DFT results

Q: What does rev-vdW-DF2 give for the reaction RuCl4* + SiH3* → RuCl3* + SiH3Cl* on Ru(0001) (remark: this method missed its lab check; only an estimate, as no saddle converged; a reactant or product has no intact minimum; further bonds break past the saddle)?
A: The activation barrier from the separately adsorbed reactants is 1.39 eV.

Q: What does rev-vdW-DF2 give for the reaction W(OH)F4* + H* → WF4* + H2O* on W(110) (remark: this method missed its lab check; the saddle is only one stage's, and another may be higher; DFT didn't follow the whole path)?
A: The activation barrier from the separately adsorbed reactants is 1.81 eV.

Q: What does rev-vdW-DF2 give for the conversion of adsorbed CHC(CF₃)O and adsorbed oxygen into adsorbed CC(CF₃)O and adsorbed OH on Ir(111) (remark: this method missed its lab check)?
A: The activation barrier from the separately adsorbed reactants is 1.51 eV.

Task: estimate the optB88-vdW//rev-vdW-DF2 result for the surface reaction HCl* + O* → OH* + Cl* on the Al-terminated RuAl(100) surface (remark: the same calculation in rev-vdW-DF2 missed its lab check).
Answer: activation barrier from the separately adsorbed reactants 0.11 eV

Q: What does rev-vdW-DF2 give for the reaction Rh(cod)* + O* → Rh(cyclo[CH2CH2CHCHCH2CHCHCH])* + OH* on Rh(111) (cod: 1,5-cyclooctadiene) (remark: this method missed its lab check)?
A: The activation barrier from the separately adsorbed reactants is 1.29 eV.

Q: What does RPBE//rev-vdW-DF2 give for the conversion of adsorbed MoO₂I₂ and adsorbed silicon into adsorbed MoO₂I and adsorbed SiI on Mo(110)?
A: The activation barrier from the separately adsorbed reactants is 1.18 eV.

Task: estimate the RPBE//rev-vdW-DF2 result for *Ta(CH₃)₃Cl₂ + *AlH(CH₃)₂ → *Ta(CH₃)₃Cl + *AlH(CH₃)₂Cl on Al-terminated Al₃Ta(110) (remark: an adsorbed state has a lower form, perhaps behind a barrier; DFT didn't follow the whole path).
Answer: activation barrier from the separately adsorbed reactants 1.04 eV

Q: What does r²SCAN+rVV10//rev-vdW-DF2 give for the reaction TiI4* + SiI3* → TiI3* + SiI4* on Si-terminated C49-TiSi2(021) (axes a < c < b) (remark: the same calculation in rev-vdW-DF2 missed its lab check; the surface itself rearranges; an adsorbate has partly split; close to its periodic image, so may depend on the cell's size; further bonds break past the saddle; the top lies below the separated reactants or products)?
A: The activation barrier from the separately adsorbed reactants is 0.44 eV.

Q: What does rev-vdW-DF2 give for the reaction Ti(N(CH3)2)2* + H* → Ti(N(CH3)2)* + HN(CH3)2* on N/Ti-terminated TiN(100) (remark: this method missed its lab check; the saddle is only one stage's, and another may be higher; DFT didn't follow the whole path)?
A: The activation barrier from the separately adsorbed reactants is 1.66 eV.

Task: estimate the optB88-vdW//rev-vdW-DF2 result for the reaction dmap* + NH3* → Hdmap* + NH2* on Cu(111) (Hdmap: 1-dimethylamino-2-propanol, dmap: 1-dimethylamino-2-propoxide) (remark: the same calculation in rev-vdW-DF2 missed its lab check).
Answer: activation barrier from the separately adsorbed reactants 0.90 eV

Task: estimate the rev-vdW-DF2 result for the reaction MoBr2* + H* → MoBr* + HBr* on Si-terminated tetragonal MoSi2(112) (remark: this method missed its lab check).
Answer: activation barrier from the separately adsorbed reactants 1.89 eV

Q: What does RPBE//rev-vdW-DF2 give for the reaction Cu(dmap)2* + H* → Cu(dmap)* + Hdmap* on Al-terminated θ-CuAl2(001) (Hdmap: 1-dimethylamino-2-propanol, dmap: 1-dimethylamino-2-propoxide) (remark: an earlier saddle may be higher)?
A: The activation barrier from the separately adsorbed reactants is 1.50 eV.